r2SCAN+rVV10 run on lanthanum zinc fluoride (LaZnF5) in No. 15, point defect Zn_i (q = 0), 28 atoms per supercell, pure elements as reference (remark: doubtful: it includes the strain energy of another functional's geometry) finished: formation enthalpy = 1.8 eV
MACE-MPA-0 (machine-learned potential) run on FeZn2Al6 intermetallic in No. 189, point defect Zn_Al (q = 0) (13-fold site), 27 atoms per supercell, pure elements as reference finished: formation enthalpy = 0.2 eV
N12 run on Sr2IrCu3Ga4 intermetallic in No. 115, point defect Va_Sr (q = 0), 30 atoms per supercell, pure elements as reference (remark: doubtful: it includes the strain energy of another functional's geometry) finished: formation enthalpy = 3.3 eV
r2SCAN+D3(BJ) run on TaHf3S4Se4 in No. 8, point defect Va_Se (q = 0) (site 1 of 4), 24 atoms per supercell, pure elements as reference finished: formation enthalpy = 4.0 eV